Calculated properties

Compound, Space group, System, Functional, Result
Nb₂VMo(110), No. 216, 4.5-Å-thick slab, r²SCAN, surface energy 2.4 J/m²
BaZn5, Cmcm, "Cd substituting for Zn (site 2 of 3), 1 in 20", HSE06, density of states within about 0.4 eV of the Fermi level 0.346 states/eV per atom